1. monoclinic Al2SnWO8 (Cm): DFT-PBE (remark: doubtful) reciprocal of the direction-averaged inverse hole effective mass 5.686 m0
2. monoclinic TaNbS5 (Cm): mBJ reciprocal of the direction-averaged inverse hole effective mass 1.069 m0
3. LiAuCl2 (R-3m), on the lattice of LiAgCl2: PBE+D3 reciprocal of the direction-averaged inverse hole effective mass 1.034 m0
4. monoclinic MgLa2TiO6 (P2_1/c), -0.8% [100] uniaxial strain: DFT-PBEsol (remark: doubtful) reciprocal of the direction-averaged inverse hole effective mass 1.299 m0
5. rhombohedral LiAgTa2O6 (R3), -1% equibiaxial strain in (0001): DFT-PBE (remark: doubtful) reciprocal of the direction-averaged inverse hole effective mass 1.778 m0
6. tetragonal CsPbCl2Br (P4/mmm), -3% [100] uniaxial strain: revPBE reciprocal of the direction-averaged inverse hole effective mass 0.170 m0
7. trigonal GeSi4C5 (P3m1): PBE+D3 reciprocal of the direction-averaged inverse hole effective mass 0.574 m0
8. hexagonal Ge3Si3N8 (P-6), -0.75% equibiaxial strain in (0001): AM05 (remark: doubtful) reciprocal of the direction-averaged inverse hole effective mass 8.890 m0
9. orthorhombic SiO2 (Cmcm), +1% equibiaxial strain in (100), other strain components zero: DFT-r2SCAN (remark: doubtful) reciprocal of the direction-averaged inverse hole effective mass 2.082 m0
10. rhombohedral RuFe3C4 (R3), -2.25% equibiaxial strain in (11-20), other strain components zero: DFT (LDA) (remark: doubtful: the gap is so narrow that the bands may be inverted) reciprocal of the direction-averaged inverse hole effective mass 2.631 m0
11. Sn3GeS4 (Cm): rev-vdW-DF2 reciprocal of the direction-averaged inverse hole effective mass 0.288 m0
12. trigonal BaSrMg4As4 (P-3m1): DFT-PBE reciprocal of the direction-averaged inverse hole effective mass 0.247 m0
13. tetragonal BaAu2Se4 (I4_1/a): DFT-PBEsol (remark: doubtful) reciprocal of the direction-averaged inverse hole effective mass 2.379 m0
14. HfSnS4 (P3m1), +2% biaxial strain in the (0001) plane, other dimensions held: PBE+D3(BJ) reciprocal of the direction-averaged inverse hole effective mass 0.849 m0, strain energy per atom 8.263 meV atom⁻¹, average in-plane stress (tensile positive) 3.024 GPa
15. rhombohedral Ca4PdO6 (R-3c), -3.6% equibiaxial strain in (0001), other strain components zero: DFT-PBE reciprocal of the direction-averaged inverse hole effective mass 1.807 m0, strain energy per atom 28.57 meV atom⁻¹, average in-plane stress (tensile positive) -10.26 GPa
16. monoclinic HfPtS4 (P2/m): DFT-PBEsol reciprocal of the direction-averaged inverse hole effective mass 0.552 m0
17. tetragonal LiZnPO4 (I-4): DFT-PBEsol reciprocal of the direction-averaged inverse hole effective mass 2.721 m0
18. monoclinic Hg2WO4 (C2/c): rev-vdW-DF2 reciprocal of the direction-averaged inverse hole effective mass 0.581 m0
19. monoclinic GeSi5N8 (Pm), +1% [010] uniaxial strain: DFT-PBEsol reciprocal of the direction-averaged inverse hole effective mass 1.042 m0, strain energy per atom 1.564 meV atom⁻¹, σ_uniaxial (tensile > 0) 4.603 GPa
20. rutile TiO2: PBE+D3(BJ)-ATM reciprocal of the direction-averaged inverse hole effective mass 2.968 m0 [observed: TiO2 (anatase, I41/amd): hole mass = 0.8 m_e]
21. orthorhombic Hf3N2O3 (Cmcm), -1.5% [100] uniaxial strain: vdW-DF-cx reciprocal of the direction-averaged inverse hole effective mass 0.871 m0
22. tetragonal KLaZr2O6 (P4/mmm): DFT-r2SCAN (remark: doubtful) reciprocal of the direction-averaged inverse hole effective mass 1.641 m0
23. rhombohedral In4GaAl2P7 (R3m): DFT (LDA) reciprocal of the direction-averaged inverse hole effective mass 0.158 m0
24. In2Al3P2As3 (R3m): DFT-r2SCAN reciprocal of the direction-averaged inverse hole effective mass 0.275 m0
25. orthorhombic Ga2AlAs3 (Imm2), +2% equibiaxial strain in (001): revPBE reciprocal of the direction-averaged inverse hole effective mass 0.123 m0
26. MgSiAs2O8 (Amm2), +1% uniaxial strain along [010]: DFT-r2SCAN (remark: doubtful) reciprocal of the direction-averaged inverse hole effective mass 2.849 m0
27. rhombohedral CdInScO4 (R3m): DFT-PBEsol (remark: doubtful) reciprocal of the direction-averaged inverse hole effective mass 2.120 m0
28. monoclinic MgCd3ZnTe5 (Cm): DFT-PBEsol reciprocal of the direction-averaged inverse hole effective mass 0.205 m0
29. tetragonal Pb2SnTiO6 (P4/mmm), pressure: 2 GPa: DFT-PBE reciprocal of the direction-averaged inverse hole effective mass 0.462 m0
30. orthorhombic HfTiO4 (Pmc2_1), +1.5% equibiaxial strain in (100): DFT-r2SCAN reciprocal of the direction-averaged inverse hole effective mass 3.411 m0, strain energy per atom 4.053 meV atom⁻¹, average in-plane stress (tensile positive) 2.549 GPa
31. orthorhombic Ga2Al2SbPAs2 (Ama2): TPSS reciprocal of the direction-averaged inverse hole effective mass 0.182 m0
32. rhombohedral Li2TaNbO6 (R3): DFT (LDA) reciprocal of the direction-averaged inverse hole effective mass 2.513 m0